Simulation summary

When an ordered monolayer of the carboxylic acid C13H26O2 (R-COOH → RCOO* + H*, R = dodecyl, H* on a surface anion) on bare monoclinic HfO2(-111) substrate is calculated with r²SCAN+rVV10 on rev-vdW-DF2 geometries (remark: not checked against measurements; a small difference, which magnifies errors), the ΔE per added molecule (2.29 → 4.58 molecules/nm², ΔE < 0 favorable) is -2.7 eV.
When a Si atom (bonded to 3 O at 1.62 to 1.63 Å and 1 C at 1.88 Å; 1.1 Å into the amorphous SiO2 from the interface at the C face (000-1) of 4H-SiC) in a stack of nitrogen-containing SiO2 on the ±(0001) surfaces of 4H-SiC is calculated with r²SCAN ΔSCF on HSE06 geometries (remark: atoms' shifts narrowly missed their lab check; one small model of the interface; the frozen core made Si's shifts 12% too large in test molecules; includes this model's interface dipole), the core-level shift (CLS) of Si 2p from its mean binding energy at interior sites of the 4H-SiC is 2.05 eV.
When a Cl atom (bonded to Mo, and to Al of the surface; one of 2 alike) of intact adsorbed MoO2Cl2 on bare NiAl(110) (coverage 1.08 per nm²) is calculated with RPBE ΔSCF on r²SCAN+rVV10 geometries (remark: its lab check passed, but had no case like this), the binding energy Eb of the chlorine 2p3/2 level with respect to the Fermi energy after calibration to one experimental line is 198.53 eV.
We ran r²SCAN+rVV10 on single Fe atom on freestanding GaS monolayer with one S vacancy in the top S layer (relaxed adsorption geometry, approach from above) and found that its Bader charge on the Fe atom is 0.12 e, its Fe magnetic moment (Hirshfeld) is 2.52 μ_B, its N↑ − N↓ is 2 μ_B and its minimum Fe–Ga distance is 2.39 Å.
We ran DFT (PBEsol) on perovskite SrTiO3 with 1 Al for Ti and 1 interstitial H in 4 formula units (lowest arrangement found, stress-free, space group P1, pseudocubic axes a ≤ b ≤ c, single domain at 0 K and fixed strain) (remark: the same calculation in r2SCAN+rVV10 missed its lab check; the cell is polar, so this may be a frozen ferroelectric's response; omits the quantum motion that keeps real SrTiO3 non-polar) and found that its isotropic average of the static dielectric tensor is 98.8, its static κ along the a axis is 48.0, its static permittivity εb is 183 and its total (ionic + electronic) dielectric constant in the c direction is 65.0.
We ran LAK + Boltzmann transport with a constant mean free path on NaCl-type tin monoarsenide (crystal structure from r2SCAN) (remark: not checked against measurements) and found that its Δρ⊥/ρ0 (orbital, averaged over three axes, Bλ = 100 T·nm) is 0.21 %, its Δρ⊥/ρ0 (orbital, averaged over three axes, Bλ = 1000 T·nm) is 8.4 %, its ordinary (orbital) longitudinal magnetoresistance averaged over three axes at a field–mean-free-path product of 100 T nm is 0.051 % and its ordinary (orbital) longitudinal magnetoresistance averaged over three axes at a field–mean-free-path product of 1000 T nm is 3.1 %.
When (Co_MoV_S) pair in suspended monolayer 2H-MoS2 is calculated with r²SCAN+rVV10, the lowest-energy charge state for a mid-gap Fermi level is 0.00 e.
We ran PBE0-D3(BJ)//ωB97X-D3(BJ) on the electron-induced loss of a singly charged bromine cation from gas-phase CH2ClBr leaving neutral CH2Cl and 2 free electrons and found that its reaction threshold energy from thermochemistry at 0 K is 14.42 eV.
When an In atom (bonded to 5 O; to 6 O without the defect; 2.39 Å from the defect) at an O vacancy (charge +2; the missing O was bonded to 3 In; nearest metals In at 2.3 Å, In at 2.4 Å, In at 3.0 Å, Ga at 3.5 Å and In at 3.6 Å) in amorphous InGaZnO4 with a low mass density of 5.53 g cm⁻³ is calculated with HSE06 on r²SCAN geometries (remark: such values missed their lab check, which had only other elements; a learned potential made the glass; includes a lasting rearrangement of the glass), the ¹¹⁵In quadrupolar coupling constant C_Q is -254 MHz.
We ran rev-vdW-DF2//r²SCAN+rVV10 on the reaction RuCp2 → C10H9Ru* + H* (by C-H scission; RuCp2 = bis(cyclopentadienyl)ruthenium) on Cu2O(100) with 5.6 bridging OH per 100 Å² (model for the native oxide on copper) (in-plane cell area 1.43 nm²) (remark: not checked against measurements) and found that its adsorbed-product state energy with respect to the isolated reactants (with annealing of the surface) is -0.68 eV.
We ran HSE06 on r²SCAN geometries on an O atom (bonded to 2 Ga and 1 Zn; 2.87 Å from the defect) at an O vacancy holding one H (charge +1; as H on metal; the missing O was bonded to 3 Ga; nearest metals Ga at 1.9 Å, Ga at 2.3 Å, Ga at 2.3 Å, Zn at 2.5 Å and Ga at 3.4 Å) in amorphous oxide with a metal composition of In:Ga:Zn = 1:2:1 (remark: such values missed their lab check; a learned potential made the glass) and found that its ¹⁷O quadrupole coupling constant (C_Q) is 4.79 MHz.
We ran ωB97M-V//ωB97X-D3(BJ) on the gas-phase dissociative ionization e⁻ + Ru(allyl)I(CO) → Ru(allyl)(CO)⁺ + I + 2 e⁻ (remark: not checked against measurements) and found that its reaction threshold energy from thermochemistry at 0 K is 9.67 eV.
When the AbC/AcB structure of antiparallel (AP) bilayer HfSe2 (under -2% biaxial strain, stacking listed bottom to top, anions in uppercase) is calculated with r²SCAN+rVV10 (remark: not checked against measurements), the VB edge position at Γ relative to E_vac on the upper side is -5.604 eV, the layer-projected weight of the valence band maximum (VBM) on layer 1 from the bottom is 82 %, the layer-projected weight of the valence band maximum (VBM) on layer 2 from the bottom is 18 %, the M-valley conduction band edge Ec relative to the vacuum level on the upper side is -5.033 eV, the layer 1 contribution to the CBM (layers counted from the bottom) is 0.00 % and the layer 2 contribution to the CBM (layers counted from the bottom) is 100 %.
When an As vacancy near the interface of Al2O3 on cation-terminated In0.5Ga0.5As(001) (4.8 Å into the In0.5Ga0.5As from interface 2, the lower cation-terminated (001) face of In0.5Ga0.5As against Al2O3, at a site bonded to 2 Ga + 2 In, Fermi level at the VBM of In0.5Ga0.5As, against grey As) is calculated with hybrid DFT (HSE06) (remark: one site in one model; includes a wider rearrangement of the stack; not checked against measurements), the formation energy of the defect with charge q = -2 is 4.71 eV.
When atomic Cl adsorbed on Ni/Si-terminated NiSi(111) precovered with 3.5 Cl per nm² (slab cell with a surface area of 1.16 nm²) is calculated with rev-vdW-DF2, the shortest Cl–Si bond length between adsorbate and surface is 2.11 Å.
We ran hybrid DFT (HSE06) on S-site Ag in free-standing 2H-WS2 single layer (remark: such sites, shapes and spins missed their lab check) and found that its total spin magnetisation (q = -1) is 2 μ_B, its separation between the Ag atom and its closest neighbour, W, for q = -1 is 2.84 Å and its atomic charge of Ag by Bader partitioning, total charge -1 is 0.13 e.
When Mo_4 cluster on hydroxylated α-Al2O3(0001) with 15.3 bridging OH groups per nm² (prior to any reaction with the substrate) is calculated with HSE06+D3(BJ)//r²SCAN+rVV10 (remark: the same calculation in r2SCAN+rVV10 missed its lab check; the flat form isn't level), the energy of the heaped or upright form less the flat-lying form is -0.04 eV.
When a parallel bilayer of HfS2 on H-MoTe2 with its upper layer shifted 5/6 of the cell's long diagonal from AbA AbC stacking (sites lettered from the bottom, anions in capitals, strained to a common lattice, AbA BcA is at 1/3) is calculated with r²SCAN+rVV10 (remark: not checked against measurements; rough, as the gap is nearly or fully closed), the ΔE relative to AbA BcA stacking is 54.29 meV per unit cell, the vertical separation between the closest atomic planes of neighboring layers is 3.642 Å and the potential step ΔV (upper minus lower vacuum) is -162.1 mV.
When a vacant N site at the (21-30)-oriented 180° domain wall in w-AlN (array of kinks spaced 2.5 cells apart on an IDB*, wall moves as the kinks move, defect of charge +1, wall area 82 Å²/defect) is calculated with HSE06 on r²SCAN+rVV10 geometries (remark: not checked against measurements), the domain-wall motion barrier without the defect, for the same wall area is 1.011 eV.
We ran HSE06 on r²SCAN+rVV10 geometries on Al-doped 180° (100) domain wall (Al on the Hf site) in the polar orthorhombic Pca2_1 phase of HfO2 (tetragonal mode preserved across the wall, polar layers in registry, charge state -1, defect at (0, 0, 0) in the nonpolar parent cell, one defect per 51 Å² of wall, wall motion with O remaining inside its cation tetrahedron) (remark: not checked against measurements; depends on the cell's width) and found that its domain-wall motion barrier without the defect, for the same wall area is 0.337 eV.
We ran ωB97M-V//ωB97X-D3(BJ) on the Ga(SiH3)⁺ + SiH3 dissociation channel of isolated Ga(SiH3)2⁺ (remark: not checked against measurements) and found that its 0 K dissociation energy is 2.66 eV.
We ran r²SCAN + spin-orbit coupling on Ba2NiSi3 in P-62m (r2SCAN structure) and found that its Fermi velocity averaged over the Fermi surface is 4.44 ×10⁵ m/s.
When CH3CH2CH3 adsorbed on Si-terminated ZrSi2(021) (axes c < a < b) is calculated with detailed balance with unit sticking on rev-vdW-DF2 (remark: this method missed its lab check on binding energies), the log10 of the desorption rate constant in s⁻¹ at 200 °C is 12.4, the log10 of the desorption rate constant in s⁻¹ at 300 °C is 12.8 and the log10 of the desorption rate constant in s⁻¹ at 400 °C is 13.0.
We ran r²SCAN+rVV10 on Sc/V co-substituted ZrO2 (monoclinic, P21/c) with cation fractions of 3.12% and 3.12%, respectively (zero stress, one Zr30ScVO64 special quasirandom structure (SQS)) (remark: not checked against measurements) and found that its tr(ε∞)/3 is 4.98.
We ran r²SCAN on r²SCAN+rVV10 geometries on one He atom in Si40O40N18C10H14 model of amorphous SiOCN with 11 at.% hydrogen (at the minimum-energy site of one simulation cell, centre 2.91 Å from the closest atom of the guest-free glass, closest contact He···H = 2.92 Å) (remark: not checked against measurements; the glass is a bond-switching model) and found that its binding energy of the dissolved species in the host (free gas as zero, negative if bound) is -0.01 eV.
We ran DFT (r2SCAN) on the 10 non-hydroxyl O atoms (those within 4 Å of the defect) at interstitial H (charge -1; as a hydroxyl; nearest metals Zn at 2.5 Å, Zn at 2.5 Å, Zn at 2.6 Å, Zn at 2.8 Å and Zn at 3.0 Å) in amorphous In-Ga-Zn oxide (In:Ga:Zn = 1:3:6) (remark: not checked against measurements; a learned potential made the glass; it may ionize in a larger cell; metals trap two of the electrons, and in HSE06 such forms are almost never as stable as charge +1; without the cell's charged background, about 0.2 eV higher per unit of positive charge) and found that its initial-state ⟨EB(defect) − EB(no defect)⟩ for the O 1s level of the same atoms is -0.16 eV.
We ran PBE0-D3(BJ)//ωB97X-D3(BJ) on the gas-phase dissociative ionization e⁻ + CF2CFCF2 → CF2=C=CF2 + F⁺ + 2 e⁻ (parent molecule: pentafluoroallyl radical) (remark: not checked against measurements) and found that its reaction threshold energy from thermochemistry at 0 K is 20.28 eV.
We ran r²SCAN-D4//PBE0-D3(BJ) on the gas-phase reaction SiH3N(CH3)2 → SiH3NCH3 + CH3 (remark: not checked against measurements) and found that its molar enthalpy of reaction at 298 K is 316.8 kJ mol⁻¹.
When gaseous InI3 (name: indium triiodide) is calculated with CCSD(T)//ωB97X-D3(BJ) (remark: not checked against measurements; probably a little low, as the bonds to iodine come out too short), the EA_vert is 1.17 eV and the vertical detachment energy of the anion is 3.05 eV.
We ran DFT (r2SCAN) on the O-site F dopant in amorphous InGaZnO (In/Ga/Zn = 1/1/2) (net charge +1, threefold-coordinated fluoride, F–Zn distance 2.08 Å, F–In distances 2.20 and 2.37 Å) (remark: a learned potential made the glass) and found that its highest harmonic frequency from a partial Hessian of the defect atoms only is 357 cm⁻¹ and its Bader charge q_Bader of that F is -0.80 e.
When the B_{Si}–V_{N} complex in disilicon dinitride oxide in Cmc21 (charge -1, spin 1/2, about C1 symmetry, nucleus: Si with 1 O at 1.68 Å, 2 N at 1.81 to 1.83 Å and 1 Si at 2.48 Å, 2.92 Å from the atom with the most spin) is calculated with PBEsol on HSE06 geometries (remark: this charge is never the stable one; the isotropic part lacks core polarization), the Fermi-contact hyperfine coupling a for silicon-29 is -179 MHz and the anisotropic ²⁹Si hyperfine constant b (A∥ = a + 2b) is -19.0 MHz.
When the intrinsic-type stacking fault on the (111) plane of elemental silver in Fm-3m is calculated with LDA on r²SCAN geometries, the fault energy per unit area is 28.9 mJ/m².